{"formula": "transition state for the oxidative addition reaction Co(CO)3 + CH4 → CoH(CH3)(CO)3 in the gas phase", "case": "on the doublet potential energy surface", "xc": "ωB97X-D3(BJ)", "C-H distance (breaking bond) [Å]": 1.76, "C-H Mayer bond order (breaking bond)": 0.26, "Co-C distance (forming bond) [Å]": 2.02, "Co-C Mayer bond order (forming bond)": 0.77, "Co-H distance (forming bond) [Å]": 1.46, "Co-H Mayer bond order (forming bond)": 0.65}
{"formula": "abstraction reaction Al(CH3)2Cl + O → Al(CH2)(CH3)Cl + OH in the gas phase", "xc": "ωB97X-D3(BJ)", "C-H distance (reacting bond in the first reactant) [Å]": 1.10, "C-H Mayer bond order (reacting bond in the first reactant)": 0.93, "Hirshfeld charge on the Al in the first reactant [e]": 0.58, "Hirshfeld charge on the C at the reaction site in the first reactant [e]": -0.31}
{"formula": "gas-phase abstraction Ni(Me-amd)2 + H → Ni(CH3NC(CH2)NCH3)(Me-amd) + H2", "case": "Me-amd: N,N'-dimethylacetamidinate", "xc": "ωB97X-D3(BJ)", "C-H distance (reacting bond in the first reactant) [Å]": 1.10, "C-H Mayer bond order (reacting bond in the first reactant)": 0.94, "Hirshfeld charge on the Ni in the first reactant [e]": 0.18, "Hirshfeld charge on the C at the reaction site in the first reactant [e]": -0.10}
{"formula": "reactant complex of the gas-phase abstraction Cu(acac)2 + O → Cu(CH3C(O)CHC(CH2)O)(acac) + OH", "case": "quartet; acac: acetylacetonate", "xc": "ωB97X-D3(BJ)", "C-H distance (bond that the reaction breaks) [Å]": 1.10, "C-H Mayer bond order (bond that the reaction breaks)": 0.95, "O-H distance (bond that the reaction forms) [Å]": 3.15, "O-H Mayer bond order (bond that the reaction forms)": 0.00}
{"formula": "gas-phase abstraction Ti(CH3)2Cp2 + CH3 → Ti(CH2)(CH3)Cp2 + CH4", "xc": "ωB97X-D3(BJ)", "C-H distance (reacting bond in the first reactant) [Å]": 1.10, "C-H Mayer bond order (reacting bond in the first reactant)": 0.91, "Hirshfeld charge on the Ti in the first reactant [e]": 0.34, "Hirshfeld charge on the C at the reaction site in the first reactant [e]": -0.28}
{"formula": "the transition state of the gas-phase abstraction Cu(P(CH3)3)(acac) + H → Cu(CH3C(O)CHC(CH2)O)(P(CH3)3) + H2", "case": "doublet path; acac: acetylacetonate", "xc": "ωB97X-D3(BJ)", "C-H distance (breaking bond) [Å]": 1.32, "C-H Mayer bond order (breaking bond)": 0.51, "H-H distance (forming bond) [Å]": 0.96, "H-H Mayer bond order (forming bond)": 0.48}
{"formula": "the transition state of the gas-phase abstraction Sc(Me-amd)Cp2 + H → Sc(CH3NC(CH3)NCH2)Cp2 + H2", "case": "doublet path; Me-amd: N,N'-dimethylacetamidinate", "xc": "ωB97X-D3(BJ)", "C-H distance (breaking bond) [Å]": 1.24, "C-H Mayer bond order (breaking bond)": 0.65, "H-H distance (forming bond) [Å]": 1.11, "H-H Mayer bond order (forming bond)": 0.30}
{"formula": "gas-phase abstraction Rh(MeCp)(chd) + F → Rh(cyclo[CH2CHCHCHCHCH])(MeCp) + HF", "case": "chd: 1,3-cyclohexadiene", "xc": "ωB97X-D3(BJ)", "C-H distance (reacting bond in the first reactant) [Å]": 1.11, "C-H Mayer bond order (reacting bond in the first reactant)": 0.94, "Hirshfeld charge on the Rh in the first reactant [e]": 0.33, "Hirshfeld charge on the C at the reaction site in the first reactant [e]": -0.08}
{"formula": "exit-channel complex of the gas-phase Al(CH3)2Cl + NH2 → Al(CH2)(CH3)Cl + NH3 abstraction", "case": "doublet spin state", "xc": "ωB97X-D3(BJ)", "C-H distance (bond that the reaction breaks) [Å]": 3.38, "C-H Mayer bond order (bond that the reaction breaks)": 0.00, "N-H distance (bond that the reaction forms) [Å]": 1.02, "N-H Mayer bond order (bond that the reaction forms)": 0.96}
{"formula": "bimolecular gas-phase abstraction step CH3 + Ti(CH3)Cl3 → CH4 + Ti(CH2)Cl3", "xc": "ωB97X-D3(BJ)", "C-H distance (reacting bond in the first reactant) [Å]": 1.10, "C-H Mayer bond order (reacting bond in the first reactant)": 0.91, "Hirshfeld charge on the Ti in the first reactant [e]": 0.45, "Hirshfeld charge on the C in the first reactant [e]": -0.24}
{"formula": "the transition state of the gas-phase oxidative addition IrH(CO)3 + CH4 → IrH2(CH3)(CO)3", "case": "singlet path", "xc": "ωB97X-D3(BJ)", "C-H distance (breaking bond) [Å]": 1.49, "C-H Mayer bond order (breaking bond)": 0.44, "Ir-C distance (forming bond) [Å]": 2.29, "Ir-C Mayer bond order (forming bond)": 0.50, "Ir-H distance (forming bond) [Å]": 1.65, "Ir-H Mayer bond order (forming bond)": 0.52}
{"formula": "product complex of the gas-phase abstraction Cu(dmap)2 + OH → Cu(CH3N(CH3)CHCH(CH3)O)(dmap) + H2O", "case": "singlet; dmap: 1-dimethylamino-2-propoxide", "xc": "ωB97X-D3(BJ)", "C-H distance (bond that the reaction breaks) [Å]": 3.02, "C-H Mayer bond order (bond that the reaction breaks)": 0.00, "O-H distance (bond that the reaction forms) [Å]": 1.00, "O-H Mayer bond order (bond that the reaction forms)": 0.94}
{"formula": "gas-phase abstraction Sc(acac)3 + OH → Sc(CH3C(O)CHC(CH2)O)(acac)2 + H2O", "case": "acac: acetylacetonate", "xc": "ωB97X-D3(BJ)", "C-H distance (reacting bond in the first reactant) [Å]": 1.10, "C-H Mayer bond order (reacting bond in the first reactant)": 0.95, "Hirshfeld charge on the Sc in the first reactant [e]": 0.54, "Hirshfeld charge on the C at the reaction site in the first reactant [e]": -0.11}